When Sn8As6SeS [Immm] is calculated with HSE, the density of states within about 0.4 eV of the Fermi level is 0.375 states/eV per atom.

When a neutral Pd-on-Pt antisite (site 3 of 5) in tetragonal WPt14Pd [P4/mmm] (32-atom cell) is calculated with r²SCAN, the mean outward shift of the defect site's first shell of neighbours is -0.001 Å and the largest shift of a host atom is 0.006 Å.